β-Si3N4(0001) with 6.0 NH2/nm² and 6.0 NH/nm², band of the symmetric C-H stretch of CH2 bonded to C and Si (mixed with the symmetric C-H stretch of CH3 bonded to O; one mode per cell) at the reacting site after the step N-H* + Si(nPr)(OMe)3 → N-Si(nPr)(OMe)2* + MeOH, 1.5 nm² per periodic cell | DFT-PBEsol (remark: the product may have lower forms) | average length of the bonds undergoing the stretching vibration 1.109 Å
reaction 1/2 Al(CH3CH(CH2)CH3)3(g) + IrCl(CO)3(g) → Ir(s) + 1/2 Al(CH3CH(CH2)CH3)Cl2(g) + CH3C(CH2)CH3(g) + 3 CO(g) + 1/2 H2(g) | ωB97M(2) with measured sublimation enthalpies (remark: the same calculation in ωB97M-V missed its lab check) | heat of reaction at 298 K (ΔH) 1.35 eV
wurtzite AlN (P63mc), Hf on Al's site next to a vacancy of N, charge 0, spin 1, about Cs symmetry | r2SCAN on HSE06 geometries | summed spin population Σρ(Al) 0.83 electrons | summed spin population Σρ(Hf) 0.68 electrons | summed spin population Σρ(N) 0.49 electrons
clean Pd(111), O atom (in CO; bonded to C) of the adsorbed product of the step CoCp(CO)2 → Co(C5H5)(CO)* + CO*, θ = 0.95 nm⁻² | RPBE ΔSCF on r2SCAN+rVV10 geometries (remark: its lab check passed, but had no case like this; may be in another magnetic state; the product may have lower forms) | O 1s binding energy (referenced to the Fermi level, calibrated to one measured line) 530.77 eV
α-cristobalite SiO2(101) with a single-silanol surface concentration of 4.9 × 10¹⁴ cm⁻², reaction O-Zr(NEtMe)3* + H2 → O-ZrH(NEtMe)2* + HNEtMe (co-reactant's ligand exchange; following O-H* + Zr(NEtMe)4 → O-Zr(NEtMe)3* + HNEtMe; the grafted Zr is bonded to one O and one OH of the surface), A_cell = 1.63 nm² | r2SCAN+rVV10 (remark: not checked against measurements) | energy change on reactant adsorption (adsorbed minus separated) -0.09 eV | final-state energy with the by-product desorbed, referenced to the isolated reactants 1.37 eV | energy of the separated products relative to the separated reactants for the best site identified 0.95 eV | relative energy of the adsorbed product state before desorption (separated reactants = 0) 0.40 eV | energy of desorption of the volatile reaction product 0.97 eV
single Co adatom on Ta(110) with Ir in a quarter of its top layer | r2SCAN+rVV10 (remark: the added element's arrangement is assumed) | nearest-neighbour distance to Ir at the preferred adsorption site 2.43 Å | height h at the preferred adsorption site, above the top atom of the clean surface 1.48 Å | atoms-in-molecules (AIM) charge at the lowest-energy site -0.33 e | abs(μ_spin) on the adatom (Hirshfeld, lowest site) 1.88 Bohr magnetons
α-Al2O3 (R-3c), C on Al's site next to La on Al's site, in its lowest form at each charge | hybrid DFT (HSE06) (remark: not checked against measurements) | V_rel (q = 0) 19.9 Å³
surface reaction CH3CH2CH* → CH3CH2C* + H* over θ-CuAl2(101) (Al/Cu termination) | harmonic transition-state theory on rev-vdW-DF2 (remark: this method missed its lab check on barriers) | 200 °C forward rate constant, log10(k/s⁻¹) 1.8 | 300 °C forward rate constant, log10(k/s⁻¹) 3.7 | 400 °C forward rate constant, log10(k/s⁻¹) 5.1 | log10 of the reverse rate constant in s⁻¹ at 300 °C, per site at unit coverages 6.6
SiO2 on the polar faces of 4H-SiC, Si atom (bonded to 3 O at 1.60 to 1.61 Å and 1 F at 1.60 Å; bonded to the added F; 2.6 Å into the amorphous SiO2 from the interface at the Si face (0001) of 4H-SiC) at an O vacancy with added F (charge 0; spin moment 1 μB; 1.0 Å into the amorphous SiO2 from the interface at the Si face (0001) of 4H-SiC) in a stack | PBEsol ΔSCF on HSE06 geometries (remark: atoms' shifts narrowly missed their lab check; one small model of the interface; the mean of any spin-split line; the frozen core made Si's shifts 12% too large in test molecules; includes this model's interface dipole) | Si 2p XPS peak shift toward higher binding energy relative to the mean line inside defect-free 4H-SiC 2.82 eV
elementary step CH3CH2I* → CH2CH2I* + H* on (CH3)3CN-covered Mo(110) with 2.9 preadsorbed (CH3)3CN per nm², slab cell with a surface area of 1.75 nm² | RPBE//rev-vdW-DF2 (remark: the barrier may be too high, as the path starts above the reactants' lowest state; the path may rise further; only an estimate, as no saddle converged; further bonds break past the saddle; the reactant is unbound in this method, so this means little) | energy barrier for the surface reaction from the adsorbed initial state 1.26 eV
non-polar Pbcn phase of HfO2 with 6.25% of the cations replaced by Al and 6.25% by Nb, lattice-matched to the polar phase's (001) plane under -2% biaxial strain, own minimum-energy orientation, cation disorder from a single Hf28Al2Nb2O64 SQS | HSE06 on r2SCAN+rVV10 geometries (remark: not checked against measurements) | calculated VBM–CBM gap (counting any defect levels) 5.0 eV
bare, unpassivated (-111) surface of the monoclinic polymorph of HfO2, surface Hf atom (bonded to 6 O, and to N of the adsorbate; 0.8 Å below the adsorbate-free surface's top heavy atom) beside the adsorbed product of the step SiH(NMe2)3 → SiH(NMe2)2* + NMe2*, θ = 0.76 nm⁻² | r2SCAN+rVV10 (remark: the product may have lower forms) | Hf-O bond length (min) 2.13 Å | longest Hf–O bond length 2.37 Å | Hf–N(ads) bond length 2.07 Å
Zn/Zr co-substituted GaN in the layered hexagonal phase, kept flat, with cation-site fractions of 8.33% and 8.33%, respectively, in-plane lattice fixed to that of wurtzite (0001) at -2% biaxial strain, one Ga40Zn4Zr4N48 special quasirandom structure | HSE06 on r2SCAN+rVV10 geometries (remark: not checked against measurements) | highest occupied level with respect to that of the wurtzite film, using the anions for alignment 0.07 eV | energy of the lowest unoccupied state measured from the wurtzite film's, with the anions as the common reference -0.04 eV
C (Fd-3m), Na on C's site, charge 0, spin 3/2, about Td symmetry, nucleus: C with 4 C at 1.54 to 1.55 Å, 2.54 Å from the atom with the most spin, mean of 12 alike | PBEsol on HSE06 geometries | A_iso(¹³C) 3.34 MHz | dipolar ¹³C hyperfine coupling constant T (A∥ = a_iso + 2T) -0.41 MHz | Voronoi spin population of the atom 0.014 electrons
interstitial O in amorphous InGaZnO4, at a site where it rests at charge 0 as a peroxide ion, with O bonded to Ga at 1.87 Å, Zn at 2.24 Å, and O bonded to Zn at 2.02 Å, Zn at 2.17 Å, In at 2.31 Å | DFT (r2SCAN) (remark: a learned potential made the glass; not checked against measurements, and a related check on crystals missed; a single hole may be bound too weakly; one site in one model) | Ec − ε(-/2-) 0.92 eV | ε(-/2-) − Ev 0.62 eV
a Si dangling bond (backed by two O and one Ge) near the interface of SiO2 on Ge(001), 1.1 Å into the amorphous SiO2 from interface 2, total charge 0, reaction: Si• + H2 → Si-H + H | HISS (remark: one path at one site in one model; the dangling bond's spin starts on another atom; the bonds that change differ from those named; the same calculation in HSE06 missed its lab check) | reaction energy from isolated reactants to isolated products 0.65 eV
Ge(100)-(2×1):H with one H per dimer Ge atom, recoil ejection of H from the surface, outward normal impulse on an outermost hydrogen atom bound to 1 surface germanium atom, 1.28 nm² simulation cell at 0 K | r2SCAN+rVV10 on r2SCAN geometries (remark: the same calculation in r2SCAN missed its lab check on differences between elements' cohesive energies) | energy to remove a neutral H atom to infinity without relaxation 3.17 eV
In2O3 with an amorphous structure, O atom (bonded to 3 In; 3.02 Å from the defect) at interstitial H (charge -1; as a hydroxyl; nearest metals In at 2.7 Å, In at 2.8 Å, In at 2.9 Å, In at 3.2 Å and In at 3.7 Å) | DFT (r2SCAN) (remark: not checked against measurements; a learned potential made the glass; metals trap two of the electrons, and in HSE06 such forms are almost never as stable as charge +1; without the cell's charged background, about 0.2 eV higher per unit of positive charge; with the core hole its sign may differ) | initial-state chemical shift of the O 1s binding energy from its mean in the defect-free film -0.55 eV | initial-state O 1s core-level binding energy shift relative to the same atom in the defect-free structure -0.17 eV
Rh (Fm-3m), C-N pair (interstitial C and interstitial N), 108-site supercell, 4.05 Å apart, sharing 1 host neighbour, C beside 6 Rh, N beside 6 Rh | DFT (r2SCAN) | excess relaxation volume of the pair over the two separated defects combined 0.5 Å³ | greatest distance moved by a host atom 0.16 Å | Bader charge on C -0.57 e | closest C-Rh contact 1.94 Å | Bader charge on N -0.89 e | closest N-Rh contact 1.93 Å
Si(111) with a single bromine atom chemisorbed on each first-layer silicon atom, etch step (*Si)3SiBr + H2O(g) + H2O(g) → (*Si)3Si(OH) + HBr(g) + H2O(g) (H2O replacing Br, with a second H2O as the proton's relay), A_cell = 1.15 nm² | HSE06-D3(BJ)//r2SCAN+rVV10 (remark: not checked against measurements) | coadsorption energy E_coads of both reactant molecules (negative = bound) -0.48 eV | ΣE(isolated products) − ΣE(isolated reactants) 0.27 eV | relative energy of the adsorbed product state (separated reactants = 0) -0.51 eV | total desorption energy of the two gaseous products 0.77 eV
Pd2Al3 (P-3m1), free-standing [0001] NW (diameter 0.97 nm), 24-atom Al14Pd10 repeat unit | PBEsol + non-self-consistent spin-orbit coupling on rescaled r2SCAN geometries | N(EF) 0.467 states/(eV atom)
rutile tin dioxide, mercury-on-tin substitution, charge 0, spin 1, about D2h symmetry, nucleus: O with 2 Sn at 2.04 to 2.05 Å and 1 Hg at 2.17 Å, 2.17 Å from the atom with the most spin, mean of 4 alike | r2SCAN on HSE06 geometries (remark: in a test radical the isotropic part was over 25% off the all-electron value) | isotropic part of the ¹⁷O hyperfine tensor -33.8 MHz | uniaxial hyperfine constant b of the oxygen-17 nucleus (A∥ = a + 2b) -19.6 MHz
monoclinic zirconia, hydrogen-scandium pair (H_i–Sc_Zr), lowest formation energy configuration for each q | hybrid DFT (HSE06) (remark: the pair may not be bound; not checked against measurements) | relaxation volume in charge state -2 with the Fermi level at the valence band maximum 3.2 Å³ | relaxation volume (charge state -2, electron reservoir at the CBM) 4.3 Å³ | strain derivative of the defect formation energy, dE_f/dε, for biaxial tension in the (001) plane, q = -2, EF at the VBM -144 meV/% | dE^f/dε under [100] uniaxial tension, charge state -2, EF = EV -117 meV/%
InAs (F-43m) with Sb replacing 3.12% of the As atoms (5.6×10²⁰ cm⁻³), periodically repeated neutral impurity, at the pure host's r2SCAN+rVV10 lattice constants, SOC not included | DFT (r2SCAN) (remark: not checked against measurements) | v_doped/v_undoped (conduction band velocity, supercell folding corrected, at the filling level for one electron per dopant) 1 | unfolded conduction-band spectral weight at the Fermi level expected for one electron per dopant 96 % | contribution of antimony orbitals to the conduction band at the hypothetical Fermi surface for one electron per dopant 1.3 % | conduction-band character from the original atom on the dopant site before substitution, at the one-electron-per-dopant Fermi level 1.1 %
ZrSiO4 (I41/amd), Y on Zr's site next to interstitial H, in its lowest form at each charge | DFT (r2SCAN) (remark: not checked against measurements) | lowest eigenvalue of the elastic dipole tensor in charge state 0 (positive for lattice expansion) 10.7 eV | intermediate eigenvalue of the elastic dipole tensor in charge state 0 (positive for lattice expansion) 12.4 eV | largest eigenvalue of the defect force-dipole tensor at charge 0 (positive when the defect expands the lattice) 17.0 eV
amorphous phase of In-Ga-Zn-O with 5:1:3 cation stoichiometry, O atom (bonded to 2 In, 1 Ga and 1 Zn; to 1 In, 1 Ga and 1 Zn without the defect; 2.15 Å from the defect) at interstitial H (charge -1; as a hydroxyl; nearest metals Zn at 2.6 Å, Zn at 2.6 Å, In at 2.6 Å, In at 2.6 Å and Ga at 2.7 Å) | DFT (r2SCAN) (remark: not checked against measurements; a learned potential made the glass; metals trap two of the electrons, and in HSE06 such forms are almost never as stable as charge +1; includes a lasting rearrangement of the glass; without the cell's charged background, about 0.2 eV higher per unit of positive charge; with the core hole its sign may differ) | initial-state chemical shift of the O 1s binding energy from its mean in the defect-free film 0.33 eV | initial-state O 1s core-level binding energy shift relative to the same atom in the defect-free structure -0.14 eV
cation-codoped polar orthorhombic Hf0.5Zr0.5O2 containing La (6.25% of cation sites) and W (3.12% of cation sites), stress-free, one Zr15Hf14La2WO64 SQS, monodomain, 1 = long axis, 3 = polarization direction with fluorite as the nonpolar reference | r2SCAN+rVV10 (remark: not checked against measurements) | stiffness coefficient C11 333 GPa | stiffness coefficient C22 377 GPa | stiffness coefficient C33 363 GPa | stiffness coefficient C23 127 GPa | stiffness coefficient C13 103 GPa | stiffness coefficient C12 133 GPa
(111)-oriented bixbyite Sc2O3 with a clean surface, reaction Sc* + CH3COOH(g) → Sc(CH3COO)* + H* (on O) at a top Sc atom (originally bonded to 5 O), 1.67 nm² slab cell | HSE06-D3(BJ)//r2SCAN+rVV10 (remark: not checked against measurements; a state may be metastable) | energy change on ligand uptake -2.42 eV
unpassivated (010) face of β-Ga2O3, ordered monolayer of the thiol C8H18S (R-SH → RS* + H*, R = octyl, H* on a surface anion), coverage 2.91 molecules nm⁻², 2 per surface cell | r2SCAN+rVV10 on rev-vdW-DF2 geometries (remark: this kind of calculation missed its lab check; such changes were mostly too negative) | coating-induced vacuum level shift without band bending -1.06 eV
gas-phase TaHI4···BH3 adduct formed prior to ligand exchange to TaH2I3 and BH2I, singlet state | ωB97X-D3(BJ) | entropy difference ΔS vs. free reactants (298 K, 1 bar) -167.9 J/(mol K) | tantalum–boron interatomic distance for the additional bond joining the reactants 2.20 Å | Mayer bond order of the additional Ta–B bond between the two reactants 0.69 | tantalum–hydrogen interatomic distance for the additional bond joining the reactants 1.99 Å | Mayer bond order of the additional Ta–H bond between the two reactants 0.33 | hydrogen–boron interatomic distance for the additional bond joining the reactants 1.26 Å
amorphous phase of In-Ga-Zn-O with 10:1:1 cation stoichiometry, O atom (bonded to 2 In and 1 Ga; 3.16 Å from the defect) at an O vacancy (charge 0; the missing O was bonded to 3 In and 1 Ga; nearest metals Ga at 1.5 Å, In at 2.2 Å, In at 2.2 Å, In at 2.8 Å and In at 3.6 Å) | LAK on r2SCAN geometries (remark: such values missed their lab check; a learned potential made the glass; the structure isn't a minimum in HSE06; includes a lasting rearrangement of the glass) | ¹⁷O quadrupolar coupling constant C_Q 4.57 MHz
aqueous cleavage of the Si-Si bond of SiH2-SiH2 in the ring SiH2(SiH2)5 (a cluster model of amorphous silicon) by HF, 1 M etchant, 3 more waters treated explicitly, associative channel | ωB97M-V/SMD//B3LYP-D4 (remark: this method missed its lab check; in ωB97M-V/SMD it lies below a neighboring minimum, so is no barrier from that side) | Gibbs free energy of the first transition state (Si-F bond formation and 2 H transfers) relative to the separated reactants at 25 °C 80.8 kJ/mol